First-principles data

Holes in Cd1 Mg1 Te2 (#31) was studied in r²SCAN+SOC, where its highest power factor over relaxation time (300 K) equals 6.0 ×10¹⁰ W/(m K² s), its highest power factor over relaxation time (600 K) equals 17 ×10¹⁰ W/(m K² s) and its highest power factor over relaxation time (900 K) equals 28 ×10¹⁰ W/(m K² s).
Within DFT-r2SCAN, TcSi (P213) is found to have a resistivity rise at 300 K of 0.38 % per K, a resistivity at 77 K of 8.5 μΩ cm, a resistivity of 8nm wire along best of three axes at 300 K of 86 μΩ cm, a current weighted mean free path at 300 K of 2.4 nm, a Drude lifetime at 300 K of 7.1 fs and an electronic thermal conductivity by Wiedemann Franz at 300 K of 11 W/(m K).
Bi2CrO6 (Aea2) was studied in DFT-r2SCAN (remark: signs depend on the cell's orientation), where its electrons' part of the Pockels coefficient (r33) equals -0.87 pm/V, its electrons' part of the Pockels coefficient (r51) equals -0.02 pm/V, its electrons' part of the Pockels coefficient (r13) equals -0.02 pm/V, its electrons' part of the Pockels coefficient (r23) equals -0.64 pm/V and its electrons' part of the Pockels coefficient (r42) equals -0.70 pm/V.
double perovskite Cs2NaBiF6 was studied in DFT-r2SCAN, where its calculated least direct gap equals 5.80 eV and its calculated band gap with spin-orbit coupling equals 4.33 eV.